DFT results

formula, symmetry, functional, thin-film extinction coefficient (k) at λ = 365 nm, n_film(365 nm)
Y3FeAl3Si2, "P-62m, No. 189", "r2SCAN, with independent particles", 3.05, 2.82
Sc6CN2, "C2/m, No. 12", "r2SCAN, with independent particles", 1.33, 2.25
Y2Hf3N4, "P-3m1, No. 164", "r2SCAN, with independent particles", 0.99, 2.16
LiBa2Ag3Bi4, "P-4m2, No. 115", "r2SCAN, with independent particles", 2.47, 2.37
ABW-type RbAlSiO4, -, "r2SCAN with the gap of HSE06, with independent particles", 0.00, 1.56
Mg8Ga, I4/mmm, "r2SCAN, with independent particles", 3.37, 0.35
Mn3O5(OH), "Cm, No. 8", "r2SCAN with the gap of HSE06, with independent particles", 0.61, 2.67
CrO(PO4), "P4/n, No. 85", "r2SCAN+rVV10 with the gap of HSE06, with independent particles", 0.08, 2.40
Sc3Co4P4, "Immm, No. 71", "r2SCAN, with independent particles", 2.30, 2.69
Mn8Ge, Fmmm, "r2SCAN, with independent particles", 1.79, 3.19
CuRh2Te4, "Fd-3m, No. 227", "r2SCAN, with independent particles", 2.36, 1.86
CrF3, R-3c, "r2SCAN+U with the gap of HSE06, with independent particles", 0.00, 1.64
HfCo3Al2, "P-3m1, No. 164", "r2SCAN, with independent particles", 2.04, 3.04
TcAl3, "Immm, No. 71", "r2SCAN+rVV10, with independent particles", 2.60, 3.75
NiAs-type scandium monotelluride, -, "r2SCAN, with independent particles", 1.22, 2.72
HfZr2Zn, "Cmcm, No. 63", "r2SCAN, with independent particles", 2.67, 2.02